According to rev-vdW-DF2, CH3NC on Co(0001) has a smallest bond length between C of the adsorbate and Co of the surface of 1.92 angstrom, a longest C-N bond length in the adsorbate of 1.44 angstrom and a C–H bond length in the adsorbate of 1.10 angstrom.